Crystal	Space group	System	Functional	Remark	Result
Ag$_{2}$TeI$_{6}$	P$\bar{3}$1m	-	rVV10	-	lowest optical phonon at the zone centre (negative if imaginary) 12.07 cm⁻¹
TiSiSb	P4/nmm	-	DFT-LDA	-	density of states within about 0.2 eV of the Fermi level 0.462 states/eV per atom
Mg2CdSnS4	R3m	-	HSE	-	formation energy -1.01 eV/atom
GaB2P3	P3m1	-0.8% biaxial strain in the (0001) plane	r²SCAN	-	lattice constant a 3.384 Å; lattice constant c 8.542 Å; density 3.612 g/cm³; mean distance to the nearest neighbour 2.019 Å; shortest distance from Ga to its first shell of neighbours 2.212 Å; longest distance from Ga to its first shell of neighbours 2.330 Å
Sc4AlIn3O12	P-1	-	r²SCAN	doubtful	hole mass (harmonic mean over directions) 2.304 m_e
NaCaLaCl6	P3	-	r²SCAN	-	formation energy -2.61 eV/atom
CaPdPtGa2	I-4m2	-	GGA-PBEsol	-	bulk modulus 98 GPa
ZrSHCl	R3m	uniaxial [1$\bar{1}$00] strain of -1.2%	DFT-LDA	-	volume 15.7 Å³/atom